β-Si3N4(0001) termination carrying 6.0 NH2 + 6.0 NH per nm², Cl atom (in Cl4Mo; bonded to Mo; one of 4 alike) of the adsorbed product of the step N-H* + MoCl5 → N-MoCl4* + HCl, surface coverage 0.67 nm⁻² | PBEsol ΔSCF on r2SCAN+rVV10 geometries (remark: not checked against measurements; the product may have lower forms) | Cl 2p3/2 core-level shift with respect to H-bound Cl in gaseous HCl: -5.58 eV
the gas-phase reaction W(OtBu)6 → W(OH)(OtBu)5 + Me2C=CH2 | r2SCAN-D4//PBE0-D3(BJ) (remark: not checked against measurements) | enthalpy of reaction at 298 K: 55.8 kJ/mol
the aqueous cleavage of the Si-O bond of Si(OH)3-OSi(OH)F2 (a cluster model of SiO2) by HF with H3O⁺, 3 further explicit waters, etchant at 1 mol/L, its parts already together, associative path | ωB97M-V/SMD//B3LYP-D4 (remark: this method missed its lab check) | electronic part (gas phase) of the Gibbs activation barrier at 25 °C: -37.8 kJ/mol | continuum solvation contribution to the Gibbs energy of activation at 25 °C: 14.4 kJ/mol | ZPE part of the Gibbs barrier (25 °C): 19.0 kJ/mol | thermal enthalpy contribution to the Gibbs free energy of activation at 25 °C: -5.6 kJ/mol | ΔG‡ − ΔH‡ at 25 °C (entropic term, −TΔS‡): 68.7 kJ/mol
Pca21-phase Hf0.5Zr0.5O2 doped with 3.12% La and 3.12% Y (cation-site basis) and containing 1.56% compensating O vacancies (O-site basis), zero stress, single Hf15Zr15LaYO63 SQS, single domain, axis 1 ∥ long axis, axis 3 ∥ P (fluorite reference) | HSE06 (remark: not checked against measurements) | C44: 89 GPa | C55: 78 GPa | C66: 114 GPa
uncovered (110) face of molybdenum, C atom (in C2H5; bonded to 2 H and C, and to 3 Mo of the surface) of reacted AlEt3 (split into C4H10Al (on Mo) and C2H5 (on Mo)), surface coverage 0.89 nm⁻² | r2SCAN ΔSCF on r2SCAN+rVV10 geometries (remark: its lab check passed, but had no case like this; other products may be lower) | C 1s core-level binding energy relative to E_F (calibrated against one experimental peak): 284.72 eV
interstitial H in a-InGaZnO4 at a reduced density of 5.24 g/cm³, simulation cell of 168 atoms, sample ID 1, Fermi level at the conduction band bottom, energies vs. ½H2 | HSE06 (remark: a learned potential made the glass; the activation energy is too high, to judge by measurements) | sum of the lowest formation energy and the long-range migration barrier, charge +1: 0.44 eV
gas-phase reaction NbCl5(PH3)⁻ → NbCl5⁻ + PH3 | ωB97M-V//ωB97X-D3(BJ) (remark: not checked against measurements; far from the other functionals) | energy of dissociation at 0 K: 0.36 eV
Cl adsorbed on free-standing monolayer 1T-HfS2 | HSE06 | lowest-energy charge state for a mid-gap Fermi level: -1 e | maximum stable charge state: 1 e | lowest accessible stable charge state q: -1 e